First-principles data

r2SCAN + SOC predicts that tetragonal La$_3$N$_5$Se$_2$Ta$_2$ (I4/mmm) (remark: The undoped crystal's own electrons and holes change the coefficient by 10 μV/K or more up to 10¹⁹ per cm³ at 600 K and up to 10²⁰ at 900 K, and the second set's often at heavier doping and lower temperature too. Those values, of which some even have their sign reversed, hang on the gap, and on giving electrons and holes the same relaxation time. r2SCAN usually makes a gap too narrow. HSE06 gives these bands a gap of 0.72 eV) has a ratio of electrical conductivity to relaxation time at room temperature without doping of 0.0037 ×10¹⁸ per Ω m s, a ratio of electrical conductivity to relaxation time at 600 K without doping of 0.21 ×10¹⁸ per Ω m s and a ratio of electrical conductivity to relaxation time at 900 K without doping of 0.99 ×10¹⁸ per Ω m s. r2SCAN + SOC predicts that hexagonal AsBBa$_3$O$_3$ (P6$_3$/mmc) has a ratio of electrical conductivity to relaxation time at 900 K without doping of 0.00021 ×10¹⁸ per Ω m s. HSE06 + SOC predicts that tetragonal B$_2$Rh$_5$Sc$_2$Si (P4/mbm) has a ratio of electrical conductivity to relaxation time at room temperature without doping of 250 ×10¹⁸ per Ω m s, a ratio of electrical conductivity to relaxation time at 600 K without doping of 250 ×10¹⁸ per Ω m s and a ratio of electrical conductivity to relaxation time at 900 K without doping of 240 ×10¹⁸ per Ω m s. r2SCAN + SOC predicts that cubic Cd$_3$MgTe$_4$ (P$\bar{4}$3m) has a ratio of electrical conductivity to relaxation time at 900 K without doping of 0.00075 ×10¹⁸ per Ω m s. r2SCAN + SOC gives orthorhombic In$_4$PbSr$_3$ (Cmcm) (remark: The undoped crystal's own electrons and holes change the coefficient by 10 μV/K or more up to 10²⁰ per cm³ at 300 K, up to 10²¹ at 600 K and up to 10²¹ at 900 K, and the second set's often at heavier doping and lower temperature too. Those values hang on the overlap, and on giving electrons and holes the same relaxation time. r2SCAN can close a real gap. HSE06 gives these bands no gap) an intrinsic a-axis conductivity normalised by the relaxation time τ at room temperature of 98 ×10¹⁸ per Ω m s, an intrinsic a-axis conductivity normalised by the relaxation time τ at 600 K of 100 ×10¹⁸ per Ω m s, an intrinsic a-axis conductivity normalised by the relaxation time τ at 900 K of 110 ×10¹⁸ per Ω m s, a relaxation-time-normalized electrical conductivity of the undoped crystal parallel to the b axis at room temperature of 48 ×10¹⁸ per Ω m s, a relaxation-time-normalized electrical conductivity of the undoped crystal parallel to the b axis at 600 K of 50 ×10¹⁸ per Ω m s and a relaxation-time-normalized electrical conductivity of the undoped crystal parallel to the b axis at 900 K of 53 ×10¹⁸ per Ω m s. r2SCAN + SOC predicts that monoclinic Ag$_2$HgS$_2$SnTe$_2$ (C2) (remark: The undoped crystal's own electrons and holes change the coefficient by 10 μV/K or more up to 10¹⁸ per cm³ at 300 K, up to 10¹⁹ at 600 K and up to 10²⁰ at 900 K, and the second set's often at heavier doping and lower temperature too. Those values, of which some even have their sign reversed, hang on the gap, and on giving electrons and holes the same relaxation time. r2SCAN usually makes a gap too narrow. HSE06 gives these bands a gap of 0.58 eV) has a ratio of electrical conductivity to relaxation time at room temperature without doping of 0.036 ×10¹⁸ per Ω m s, a ratio of electrical conductivity to relaxation time at 600 K without doping of 0.51 ×10¹⁸ per Ω m s and a ratio of electrical conductivity to relaxation time at 900 K without doping of 1.6 ×10¹⁸ per Ω m s. HSE06 + SOC predicts that trigonal Mo$_2$Se$_6$W (P3m1) has an intrinsic a-axis conductivity normalised by the relaxation time τ at 900 K of 0.0043 ×10¹⁸ per Ω m s. HSE06 + SOC predicts that monoclinic Ca$_2$O$_2$Sb$_2$Se$_3$ (C2/m) has an undoped electrical conductivity over relaxation time along the best-conducting direction at room temperature of 2e-05 ×10¹⁸ per Ω m s, an undoped electrical conductivity over relaxation time along the best-conducting direction at 600 K of 0.025 ×10¹⁸ per Ω m s, an undoped electrical conductivity over relaxation time along the best-conducting direction at 900 K of 0.36 ×10¹⁸ per Ω m s, an undoped σ/τ along the second-best conducting axis at room temperature of 8.2e-06 ×10¹⁸ per Ω m s, an undoped σ/τ along the second-best conducting axis at 600 K of 0.011 ×10¹⁸ per Ω m s and an undoped σ/τ along the second-best conducting axis at 900 K of 0.17 ×10¹⁸ per Ω m s. r2SCAN + SOC gives KBiP2S6 (#4) a ratio of electrical conductivity to relaxation time at 900 K without doping of 6.7e-05 ×10¹⁸ per Ω m s. HSE06 + SOC gives orthorhombic GeHgSe (Pmn2$_1$) a ratio of electrical conductivity to relaxation time at room temperature without doping of 0.00073 ×10¹⁸ per Ω m s, a ratio of electrical conductivity to relaxation time at 600 K without doping of 0.14 ×10¹⁸ per Ω m s and a ratio of electrical conductivity to relaxation time at 900 K without doping of 1.0 ×10¹⁸ per Ω m s. r2SCAN + SOC predicts that ScSe2 (C2/m) (remark: The undoped crystal's own electrons and holes change the coefficient by 10 μV/K or more up to 10¹⁸ per cm³ at 900 K, and the second set's often at heavier doping and lower temperature too. Those values hang on the gap, and on giving electrons and holes the same relaxation time. r2SCAN usually makes a gap too narrow. HSE06 gives these bands a gap of 1.90 eV) has a ratio of electrical conductivity to relaxation time at 900 K without doping of 0.0038 ×10¹⁸ per Ω m s. HSE06 + SOC predicts that cubic NiSnTh (F$\bar{4}$3m) has a ratio of electrical conductivity to relaxation time at room temperature without doping of 0.091 ×10¹⁸ per Ω m s, a ratio of electrical conductivity to relaxation time at 600 K without doping of 1.6 ×10¹⁸ per Ω m s and a ratio of electrical conductivity to relaxation time at 900 K without doping of 5.3 ×10¹⁸ per Ω m s. r2SCAN + SOC predicts that tetragonal AsPt$_5$Tl (P4/mmm) (remark: The undoped crystal's own electrons and holes change the coefficient by 10 μV/K or more up to 10²⁰ per cm³ at 300 K, up to 10²¹ at 600 K and up to 10²¹ at 900 K, and the second set's often at heavier doping and lower temperature too. Those values, of which some even have their sign reversed, hang on the overlap, and on giving electrons and holes the same relaxation time. r2SCAN can close a real gap. HSE06 gives these bands no gap) has an intrinsic a-axis conductivity normalised by the relaxation time τ at room temperature of 130 ×10¹⁸ per Ω m s, an intrinsic a-axis conductivity normalised by the relaxation time τ at 600 K of 140 ×10¹⁸ per Ω m s, an intrinsic a-axis conductivity normalised by the relaxation time τ at 900 K of 140 ×10¹⁸ per Ω m s, an intrinsic σ/τ along c at room temperature of 210 ×10¹⁸ per Ω m s, an intrinsic σ/τ along c at 600 K of 210 ×10¹⁸ per Ω m s and an intrinsic σ/τ along c at 900 K of 210 ×10¹⁸ per Ω m s. r2SCAN + SOC predicts that monoclinic As$_4$Hf$_2$NiPd$_3$Zr (Pm) (remark: The undoped crystal's own electrons and holes change the coefficient by 10 μV/K or more up to 10²⁰ per cm³ at 300 K, up to 10²¹ at 600 K and up to 10²¹ at 900 K, and the second set's often at heavier doping and lower temperature too. Those values, of which some even have their sign reversed, hang on the overlap, and on giving electrons and holes the same relaxation time. r2SCAN can close a real gap. HSE06 gives these bands no gap) has a σ$_3$/τ (undoped, 300 K) of 6.4 ×10¹⁸ per Ω m s, a σ$_3$/τ (undoped, 600 K) of 7.4 ×10¹⁸ per Ω m s and a σ$_3$/τ (undoped, 900 K) of 9.2 ×10¹⁸ per Ω m s. HSE06 + SOC gives orthorhombic Au$_5$Cs$_7$O$_2$ (Immm) an intrinsic a-axis conductivity normalised by the relaxation time τ at 900 K of 0.00033 ×10¹⁸ per Ω m s, a relaxation-time-normalized electrical conductivity of the undoped crystal parallel to the b axis at 900 K of 0.00029 ×10¹⁸ per Ω m s and an intrinsic σ/τ along c at 900 K of 0.00013 ×10¹⁸ per Ω m s. HSE06 + SOC predicts that monoclinic PbSe$_3$ (P2$_1$/m) has an undoped electrical conductivity over relaxation time along the best-conducting direction at room temperature of 0.0027 ×10¹⁸ per Ω m s, an undoped electrical conductivity over relaxation time along the best-conducting direction at 600 K of 0.33 ×10¹⁸ per Ω m s, an undoped electrical conductivity over relaxation time along the best-conducting direction at 900 K of 2.2 ×10¹⁸ per Ω m s, an undoped σ/τ along the second-best conducting axis at room temperature of 0.0017 ×10¹⁸ per Ω m s, an undoped σ/τ along the second-best conducting axis at 600 K of 0.22 ×10¹⁸ per Ω m s and an undoped σ/τ along the second-best conducting axis at 900 K of 1.4 ×10¹⁸ per Ω m s.